DFT results

1. vacuum-separated ZrO$_{2}$ (110) slab containing 6 cation planes and constructed from the tetragonal structure (space group P42/nmc), indexing cell 3.6 Å × 3.6 Å × 5.2 Å, H$_{2}$O uptake of 2 per 26 Å² per side: r²SCAN+rVV10 (remark: not checked against measurements; the bare film is only metastable; sensitive to the arrangement of H) change in ionization potential relative to the bare film (from the bulk VBM, averaged over both surfaces) -2.00 eV
2. Pca2_1 Hf$_{0.5}$Zr$_{0.5}$O$_{2}$ (101) slab in vacuum (8 cation layers), polar axis along c, alternating Hf/Zr layers, 3 extra O per 37 Å² on each face, bound as peroxide: one-shot HSE06 on r²SCAN+rVV10 orbitals and geometries (remark: not checked against measurements; the bare film is only metastable) change in ionization potential relative to the bare film (from the bulk VBM, averaged over both surfaces) 1.48 eV